DFT results

Within r2SCAN+rVV10, CsLaCdTe3 in Cmcm is found to have a net magnetic moment μ of 0.00 Bohr magnetons per atom. Within r2SCAN meta-GGA, LaMgAl3C2N2 in C2/m is found to have a volume of 12.6 Å^3/atom.